a Ge dangling bond (backed by three Ge) near the interface of GeO2 on Ge(001), 1.5 Å into the Ge from interface 2, total charge -1, reaction: Ge-H → H in one of that atom's back bonds by HISS (remark: one path at one site in one model; not checked against measurements) → energy of the transition state relative to the neutral passivated site alone and an electron at the conduction edge of Ge 1.44 eV, energy of the final state relative to the neutral passivated site alone and an electron at the conduction edge of Ge 1.15 eV
ordered In0.5Ga0.5As, In knock-on, CuAu-ordered zinc blende, PKA bonded to 4 As, 144-atom supercell, 0 K, recoil ≈3° off [001], 50° from the nearest bond direction, impact parameter 2.0 Å to the As atom 1.7 Å ahead by r2SCAN molecular dynamics → max. KE of any other atom (E_PKA = 18.8 eV) 3.2 eV, max. KE of any other atom (E_PKA = 20.6 eV) 4.4 eV